We ran HSE06 on RbGaSiF6 in F-43m and found that its computed bandgap energy is 6.55 eV.

We ran PBEsol on YbCu2Si2 in I4/mmm and found that its electron-phonon resistivity at 300 K is 8.1 μΩ·cm.

We ran an independent-particle absorption spectrum (r2SCAN, shifted to HSE06's gap) on InBF4 (indium(I) tetrafluoroborate) in Pnma and found that its birefringence Δn at 589 nm is 0.010, its refractive index at 589 nm is 1.64 and its computed absorption onset relative to the band gap is 0.15 eV.

We ran linear response in r2SCAN on Pt7Zn in Fm-3m and found that its electron-phonon coupling constant λ is 0.49.

We ran HSE06 on Li3PbSb3Te7 in R3 and found that its computed bandgap energy is 0.93 eV.

We ran r2SCAN on Li6CaMg2O6 in R-3 and found that its mh* along the heaviest direction is 3.56 m_e, its VB1–VB2 splitting at the VBM is 0.00 eV, its smallest splitting between the lowest and next conduction bands near the conduction band minimum is 2.07 eV and its smallest separation ΔE_min to the next band for near-edge hole states is 0.00 eV.

We ran r2SCAN on PbCdOCl2 in P21/c and found that its volumetric mass density is 5.88 g/cm^3, its E_hull (compound itself excluded from the hull) is 1 meV per atom and its energy of cohesion is 3.25 eV per atom.

When Zr2NbMoC4 in P-6m2 is calculated with linear response in PBEsol, the electron-phonon coupling constant λ is 0.70.

We ran PBEsol on Hf2TcPd in Fm-3m and found that its electron-phonon resistivity at 300 K is 13.7 μΩ·cm.

We ran r2SCAN on TiSnO4 in Cmm2 and found that its volumetric mass density is 5.65 g/cm^3, its E_hull (compound itself excluded from the hull) is 24 meV per atom and its energy of cohesion is 5.79 eV per atom.

When Co2Ge3Te3 in R-3 is calculated with r2SCAN+rVV10, the volumetric mass density is 7.27 g/cm^3, the E_hull (compound itself excluded from the hull) is 17 meV per atom and the energy of cohesion is 3.86 eV per atom.

When SmCrS3 in Pnma is calculated with r2SCAN (remark: 4f moments left out), the net spin moment is 0.00 Bohr magnetons per atom.

When Sr2Rh3Ir2B4 in Fmmm is calculated with PBEsol, the mean atomic volume is 14.1 Å³ per atom.

We ran G0W0 from r2SCAN (with r2SCAN's spin-orbit coupling added) on LiInS2 (lithium indium disulfide) in Cmmm and found that its computed Eg^dir (G0W0+SOC) is 3.57 eV and its computed G₀W₀+SOC gap difference Eg(direct) − Eg(fundamental) is 0.00 eV.

We ran r2SCAN+rVV10 on Ni6SnSe2 in I-4m2 and found that its mean atomic volume is 14.1 Å³ per atom.

We ran r2SCAN on Rb2TaNbO6 in R3m and found that its net spin moment is 0.00 Bohr magnetons per atom.